DFT results

ωB97M-V/SMD//B3LYP-D4 gives the fourth transition state in the aqueous oxidation of the Ge-Si bond of Ge(SiH3)2(OH)-SiH3 (a cluster model of SiGe) by H2O2 (3 further explicit waters, etchant at 1 mol/L, multistep oxidation; at this point: Ge-O forms and O-O breaks) a partial charge on the central Ge from IAO population analysis of -0.04 e, an IAO partial charge of the leaving silicon atom of 1.02 e and a Ge-O WBO (bond being formed) of 0.13. harmonic transition-state theory on optB88-vdW//rev-vdW-DF2 gives the reaction SiHCl3* → SiHCl2* + Cl* on Si-terminated TaSi2(10-12) precovered with 7.9 CH3 per nm² (1.53 nm² cell) (remark: the same calculation in rev-vdW-DF2 missed its lab check on clean surfaces' barriers; the surface itself rearranges; the layer has a lower arrangement that the search missed; the barrier may be too high, as the path starts above the reactants' lowest state; the layer rearranges into a higher form than its reference, and a lower one may exist; the barrier may be too low, as DFT didn't follow the whole path) a log10 of the rate constant of the forward reaction in s⁻¹ at 200 °C of -5.7, a log10 of the rate constant of the forward reaction in s⁻¹ at 300 °C of -2.5 and a log10 of the rate constant of the forward reaction in s⁻¹ at 400 °C of -0.1. PBE0-D3(BJ)/SMD//B3LYP-D4 gives Ti–O bond cleavage by F⁻ in the titanium silicate cluster model Ti(OSiH3)2(OH)-OSiH3 in aqueous solution (3 further explicit waters, etchant at 1 mol/L, a path on which the metal first binds the new group) (remark: this method missed its lab check; the metal has fewer neighbors than in many solids, so may react far more easily than its film; the metal may hold too few waters; ωB97M-V's barriers on metals are below measured ones; forms with a further bridge, which can be much lower, were left out) an effective activation Gibbs energy at 25 °C (maximum rise above the lowest preceding minimum, reactants included) of 32.1 kJ/mol and a per-bond log10 TST rate (rate in s⁻¹) for 1 M etchant at T = 25 °C of 7.2. r²SCAN gives C migration by the interstitial mechanism in Hf (P63/mmc) (remark: this method missed its lab check on diffusivities) a 3D migration energy barrier Em without zero-point correction of 2.90 eV and a zero-point-corrected energy barrier to three-dimensional migration of 2.87 eV. transition-state theory on rev-vdW-DF2//r²SCAN+rVV10 gives the etch step (*Ge)(*GeH)GeCl2 → the surface without it + GeCl2(g) (GeCl2 leaving; once the site has reacted with 1 HCl) on Ge(110) with a monolayer of H (one on each outermost Ge atom) (1.36 nm² cell) (remark: r2SCAN+rVV10 missed its lab check on barriers) a common logarithm of the barrier-crossing rate coefficient in s⁻¹ at 25 °C of 2.7, a common logarithm of the barrier-crossing rate coefficient in s⁻¹ at 250 °C of 7.7 and a common logarithm of the barrier-crossing rate coefficient in s⁻¹ at 600 °C of 10.3. ωB97M-V//r²SCAN+rVV10 gives the reaction Y* + F* + Hacac(g) → Y(acac)* + HF(g) at the added Y atom (originally bonded to 6 F) on YF3(010) with a single YF3 unit added (1.66 nm² cell) (remark: not checked against measurements) a ΔE_rxn for the ligand-uptake step of -0.55 eV. RPBE//r²SCAN+rVV10 predicts that the reaction Al(CH3)3(g) + H* → Al(CH3)2* + CH4(g) (exchange with a surface group; the two bonds swap partners) at a surface Si atom on H-terminated 3C-SiC(001)-(2×1) (1.52 nm² cell) (remark: not checked against measurements) has an E_ads before reaction (negative = bound) of 0.27 eV, a ΔE_rxn from the separated reactants to the separated products of -0.12 eV, a pre-desorption reaction energy, from separated reactants to adsorbed products of -0.02 eV and an E_des of the gaseous product of -0.10 eV. transition-state theory on ωB97M-V//r²SCAN+rVV10 gives the reaction O-Ta(NtBu)(NEt2)2* + H2O → O-Ta(NtBu)(NEt2)(OH)* + HNEt2 (co-reactant's ligand exchange; following O-H* + Ta(NtBu)(NEt2)3 → O-Ta(NtBu)(NEt2)2* + HNEt2; the grafted Ta is bonded to two O of the surface) on m-HfO2(-111) surface with mixed hydroxylation, 2.3 bridging and 2.3 terminal OH per nm² (1.31 nm² cell) (remark: r2SCAN+rVV10 missed its lab check on barriers; a higher saddle may lie on the way; the barrier may be largely the molecule's release from another site) a log10 of the gas-surface reaction rate in s⁻¹ per free site at a reactant gas pressure of 1 Torr and 300 °C of 1.8, a log10 of the gas-surface reaction rate in s⁻¹ per free site at a reactant gas pressure of 1 Torr and 400 °C of 1.8, a log10 of the rate coefficient in s⁻¹ for crossing the barrier out of the adsorbed state at 100 °C of -2.8, a log10 of the rate coefficient in s⁻¹ for crossing the barrier out of the adsorbed state at 200 °C of 0.5, a log10 of the rate coefficient in s⁻¹ for crossing the barrier out of the adsorbed state at 300 °C of 2.6 and a log10 of the rate coefficient in s⁻¹ for crossing the barrier out of the adsorbed state at 400 °C of 4.1. RPBE ΔSCF on r²SCAN+rVV10 geometries predicts that a surface Ir atom (bonded to 9 Ir, and to Ru of the adsorbate; level with the adsorbate-free surface's top heavy atom; one of 4 alike) beside the adsorbed product of the step Ru(EtCp)2 → Ru(EtCp)* + EtCp* on pristine iridium (111) substrate (coverage 0.98 per nm²) (remark: its lab check passed, but had no case like this; the product may have lower forms) has an Ir 4f7/2 binding energy (referenced to the Fermi level, calibrated to one measured line) of 60.31 eV and a ΔEB(Ir 4f7/2) relative to the substrate line of -0.50 eV. r²SCAN on HSE06 geometries gives the vacancy-nitrogen pair (v_In–N_O) in cubic indium oxide (charge +1, spin 1/2, on the In site with 6 O at a mean 2.19 Å, about C1 symmetry, nucleus: N with 2 O at 1.36 to 1.37 Å, part of the defect and with the most spin) (remark: this charge is never the stable one; in a test radical the isotropic part was over 25% off the all-electron value) a ¹⁴N isotropic hyperfine coupling constant of 67.2 MHz and a ¹⁴N dipolar HFCC A_dip (A∥ = A_iso + 2A_dip) of 43.6 MHz. PBEsol on HSE06 geometries gives the vacancy-zinc pair (v_P–Zn_Ga) in zincblende gallium phosphide (F-43m, #216) (charge +1, spin 1/2, about C3v symmetry, nucleus: Zn with 3 P at 2.30 Å, part of the defect, 4.32 Å from the atom with the most spin) (remark: this charge is never the stable one) a ⁶⁷Zn quadrupolar coupling constant CQ of 57.9 MHz and a spin density integrated over the atom's Voronoi cell of 0.050 electrons. TASK gives interstitial H near the Al2O3/In0.5Ga0.5As(110) interface (0.3 Å into the amorphous Al2O3 from interface 2, the lower (110) face of In0.5Ga0.5As against Al2O3, bonded to 1 As at charge +1, bonded to 1 Al + 1 Ga at charge -1) (remark: one site in one model; includes a wider rearrangement of the stack; the same calculation in HSE06 missed its lab check) an Et − Ev (+1/-1), In0.5Ga0.5As of 0.81 eV.